Calculated properties

## Ti6GaC (11-20) [R-3], 11.6 Å thick layer
HISS results
E_vac − EF: 3.5 eV

## Sc7Rh2Se2, slab model of the (010) surface, thickness: approx. 14 Å, indexing: ordered cell, substitution: Co for outermost Rh
DFT (PBEsol) results
E_vac − EF: 3.8 eV

## ordered Ta0.6Nb0.4C (001) [Immm], 15.7 Å thick layer
DFT (r2SCAN) results
E_vac − EF: 4.0 eV

## Sr3In4Ga2 (010) [C2/m], 4.9 Å thick layer
optB88-vdW results
E_vac − EF: 3.5 eV

## MoRh2 [Pnma], (001) surface, 4.1 Å film
DFT (PBEsol) results
E_vac − EF: 4.3 eV

## Sc8C2N3 [C2/m], (110) surface, 16.6 Å film
DFT (PBEsol) results
E_vac − EF: 3.0 eV

## LaCoNiP2, slab model of the (100) surface, film thickness ~8 Å
BLYP results
E_vac − EF: 3.1 eV

## Pd2AgSb (110) [Fm-3m], 9.1 Å thick layer
DFT (PBEsol) results
E_vac − EF: 4.7 eV

## BaPtSi3 (100) [I4mm], 6.6 Å thick layer
GAM results
E_vac − EF: 3.5 eV

## TaIrCo (10-10) [P63/mmc], 3.7 Å thick layer
DFT (r2SCAN) results
E_vac − EF: 4.0 eV

## Cu3Sn2Bi (10-10) [P63/mmc], 10.9 Å thick layer
hybrid DFT (HSE06) results
E_vac − EF: 4.4 eV

## Ni3Si4 (11-20) [R-3m], 9.0 Å thick layer
DFT (r2SCAN) results
E_vac − EF: 4.9 eV

## RhGaSe3, Sn on the Ga site (Sn_Ga) in a sheet, 1 out of 4
DFT (r2SCAN) results
E_vac − EF: 5.1 eV

## Ti2NbVO8 (100) [Imm2], 9.8 Å thick layer
DFT (PBEsol) results
E_vac − EF: 4.8 eV

## KNa2P, (110) film, about 8 Å thick (on the ordered crystal's own axes), with In for the outermost Na
hybrid DFT (HSE06) results
E_vac − EF: 2.3 eV

## PdCuSn (001) [I4/mmm], 20.3 Å thick layer
r2SCAN+SOC results
E_vac − EF: 4.5 eV

## PdAg5 [Cmmm], (100) surface, 6.1 Å film
hybrid DFT (HSE06) results
E_vac − EF: 4.2 eV

## RuNiSi, (001) film, about 10 Å thick (on the ordered crystal's own axes)
hybrid DFT (HSE06) results
E_vac − EF: 4.8 eV

## U2Co2Sn (100) [P4/mbm], 10.8 Å thick layer
DFT-LDA results
E_vac − EF: 3.5 eV

## HfNbSn (100) [I4/mmm], 8.0 Å thick layer
rMS-RPBEl results
E_vac − EF: 4.1 eV

## Ta2W3Mo4 (11-20) [P-3m1], 4.5 Å thick layer
r2SCAN+SOC results
E_vac − EF: 4.5 eV

## ZrTiSn (001) [I4/mmm], 7.8 Å thick layer
DFT (PBEsol) results
E_vac − EF: 3.6 eV

## Nb2Ti3C5 (100) [C2/m], 4.4 Å thick layer
HISS results
E_vac − EF: 4.2 eV

## NiAlGe (110) [F-43m], 3.9 Å thick layer
HSEsol results
remark: doubtful
E_vac − EF: 4.8 eV

## ScPd, slab model of the (110) surface, t ≈ 9 Å, outermost Sc atoms replaced with Hf
DFT (r2SCAN) results
E_vac − EF: 3.1 eV

## Ti7Rh (100) [Immm], 7.7 Å thick layer
DFT (PBEsol) results
E_vac − EF: 3.5 eV

## LaYO2, (11-20) film, about 13 Å thick (on the ordered crystal's own axes)
DFT (PBEsol) results
E_vac − EF: 2.4 eV

## Hf6AlN (11-20) [R-3], 8.3 Å thick layer
DFT (PBEsol) results
E_vac − EF: 3.7 eV

## Pd2SnP [Pnma], (100) surface, 13.8 Å film
DFT (r2SCAN) results
E_vac − EF: 4.4 eV

## SrMgAg [Pnma], (001) surface, 8.8 Å film
hybrid DFT (HSE06) results
E_vac − EF: 2.6 eV

## RuIr3 (11-20) [R-3m], 4.0 Å thick layer
DFT (r2SCAN) results
E_vac − EF: 4.8 eV

## La2SbO2 (101) [I4/mmm], 11.5 Å thick layer
DFT (r2SCAN) results
remark: doubtful: the cells may differ in a second way, such as a distortion that only some of them made, so their differences needn't come from the stated change
E_vac − EF: 2.0 eV